At the SCAN level, the hafnium carbide Hf₂C [Fd3̄m, No. 227] shows a density of states within about 0.4 eV of the Fermi level of 0.358 states/eV per atom.
According to r²SCAN, VPd2Pt [P4/mmm] has a density of states within about 0.4 eV of the Fermi level of 0.908 states/eV per atom, a spin polarisation near the Fermi level of 58.65 %, a highest zone-centre vibration of the computed cell of 244.2 cm⁻¹, a largest spin moment on one atom of 1.678 μB and an energy of mixing from VPt3 and VPd3 in the Pm-3m structure of -24.00 meV/atom.
At the r2SCAN-L level, Ga₄AlN₄Sb [Imm2, No. 44] shows a density of states within about 0.4 eV of the Fermi level of 0.136 states/eV per atom.
According to r²SCAN, Ti4Bi2Sb5As [Amm2] (-2.4% biaxial strain in the (010) plane) has a density of states within about 0.4 eV of the Fermi level of 0.376 states/eV per atom, an energy relative to the unstrained cell of 15.40 meV/atom and a mean in-plane stress, positive in tension of -4.880 GPa.
According to r2SCAN+D3(BJ)-ATM+SOC, ZrTa₃Si₄Te₄ [I4mm, No. 107] (+2.4% equibiaxial strain in (001), other strain components zero) has a density of states within about 0.4 eV of the Fermi level of 0.353 states/eV per atom, an energy relative to the unstrained cell of 17.27 meV/atom and a mean in-plane stress, positive in tension of 5.013 GPa.
At the optPBE-vdW level, the Sc-Pt-Ni-In compound ScPtNiIn [I4̄m2, No. 119] shows a density of states within about 0.4 eV of the Fermi level of 0.613 states/eV per atom.
According to N12, the Pt-Cu compound PtCu₅ [P2/m, No. 10] has a density of states within about 0.4 eV of the Fermi level of 0.295 states/eV per atom.
According to r²SCAN, the Ta-Ti-Co compound Ta₂TiCo₉ [P3̄m1, No. 164] (+3% equibiaxial strain in (0001), other strain components zero) has a density of states within about 0.4 eV of the Fermi level of 1.001 states/eV per atom, an energy relative to the unstrained cell of 38.17 meV/atom and a mean in-plane stress, positive in tension of 16.37 GPa.
At the GGA-PBEsol level, the cobalt germanide CoGe₂ [Cmce, No. 64] (shear strain of +1.8% between the [001] and [100] directions) shows a density of states within about 0.4 eV of the Fermi level of 0.445 states/eV per atom, an energy relative to the unstrained cell of 1.006 meV/atom and a shear stress of 1.286 GPa.
According to optB88-vdW, the Zr-Co-Al compound ZrCo₃Al₂ [P4/mmm, No. 123] has a density of states within about 0.4 eV of the Fermi level of 0.658 states/eV per atom.
At the r2SCAN+SOC level, the Sc-Y-Al compound Sc₃YAl₈ [P3m1, No. 156] shows a density of states within about 0.4 eV of the Fermi level of 0.547 states/eV per atom.
At the DFT-LDA level, the Sn-Pb compound SnPb₃ [Pm3̄m, No. 221] shows a density of states within about 0.4 eV of the Fermi level of 0.474 states/eV per atom, a shear modulus (Hill average) of 12.91 GPa, a Young's modulus (Hill average) of 35.89 GPa, a Poisson's ratio (Hill average) of 0.390 and a longitudinal speed of sound in a polycrystal of 2.564 km/s.
At the LDA (VWN) level, Y6BiO12 [R-3] shows a density of states within about 0.4 eV of the Fermi level of 0.577 states/eV per atom.
At the r²SCAN level, the copper nickel silicide CuNi₂Si [P4/mmm, No. 123] shows a density of states within about 0.4 eV of the Fermi level of 0.481 states/eV per atom.
According to AM05, the Sc-Ti-Ru-Al compound Sc₃Ti₃Ru₂Al₄ [I4/mmm, No. 139] (shear strain of +4.5% between the [100] and [001] directions) has a density of states within about 0.4 eV of the Fermi level of 0.798 states/eV per atom.
According to HSE, LaYRh2 [Pm] has a density of states within about 0.4 eV of the Fermi level of 0.326 states/eV per atom, a highest zone-centre vibration of the computed cell of 151.2 cm⁻¹ and an energy of mixing from LaRh and YRh in the Cmcm structure of 8.411 meV/atom.